According to r²SCAN, a neutral S-site vacancy (next to 6 Y) in MgY₂S₃ (P3̄m1) (periodic cell with 24 atoms) has an avg. 1NN radial relaxation around the defect (+ outward, − inward) of -0.009 Å and a maximum displacement of a host atom from its unrelaxed position of 0.066 Å.
According to r²SCAN, a neutral Au vacancy (site 6 of 7) in MnAu14Ge (Amm2) (32-atom cell) has an avg. 1NN radial relaxation around the defect (+ outward, − inward) of -0.052 Å and a maximum displacement of a host atom from its unrelaxed position of 0.142 Å.